Simulation summary

According to HSE06, trigonal SrSiNbVO8 (P3, No. 143) (remark: doubtful: it includes the strain energy of another functional's geometry) has an E_form of -2.76 eV per atom. According to GAM, Dy2O3 (P-3m1) has a density of states within about 0.2 eV of the Fermi energy of 3.494 states/eV per atom, a spin polarization near EF of -100 % and a largest single-site spin moment (m_max) of 4.686 μB. According to HSE03+SOC, tetragonal Zr5WZn2 (I4/mmm, No. 139) (under biaxial strain of -3% in the (110) plane) has a density of states within about 0.2 eV of the Fermi energy of 0.931 states/eV per atom. According to HSE06, monoclinic Ta6FeC3S6 (C2/m, No. 12) has a computed band gap Eg of 0.00 eV. According to optB88-vdW, chalcopyrite copper indium telluride has a Voigt–Reuss–Hill shear modulus of 17.53 GPa, a Young's modulus E in the Hill approximation of 46.33 GPa, an elastic stiffness constant C11 of 58.38 GPa, an elastic stiffness constant C12 of 36.42 GPa, an elastic stiffness constant C13 of 35.57 GPa and an elastic stiffness constant C33 of 57.45 GPa. Experiment gives it a Young's modulus of 64 GPa (chalcopyrite, ultrasound). At the PBEsol level, rhombohedral Co3Ge2S2 (R-3m, No. 166) shows an atomic volume of 13.2 A^3/atom. According to PET-MAD-S 1.6 (machine-learned potential), trigonal Na2TiN2 (P-3m1, No. 164) has an atomic volume of 15.9 A^3/atom. According to PET-OMat-S (machine-learned potential), trigonal CoRh (P-3m1, No. 164) has an E_form of 0.04 eV per atom. At the PBEsol level, Mg2Zn2S2TeSe (Pm) (on the lattice of Mg2Cd2S2TeSe) shows an E_onset (α = 10 μm⁻¹) of 2.936 eV, a reflectance R at λ = 589 nm of 22.34 %, an index of refraction n for 589 nm light of 2.776, a k at 589 nm of 0.204, an index of refraction n for 193 nm light of 2.012 and a k at 193 nm of 1.899. According to PBEsol, monoclinic Ca3Ag4In2 (C2/m, No. 12) (-2.4% uniaxial deformation along [100]) has a density of states within about 0.2 eV of the Fermi energy of 0.549 states/eV per atom, an energy difference ΔE with respect to the unstrained lattice of 1.627 meV atom⁻¹ and a uniaxial stress (+ tensile, − compressive) of -0.962 GPa. According to AM05, Fe2Pd3Ni3 (Pm) (+1.5% biaxial strain in the (001) plane) has a density of states within about 0.2 eV of the Fermi energy of 1.085 states/eV per atom, a spin polarization near EF of -66.79 % and a largest single-site spin moment (m_max) of 2.830 μB. According to LDA, tetragonal RuCo2AlC (P4/mmm, No. 123) (remark: doubtful) has an E_form of -0.25 eV per atom.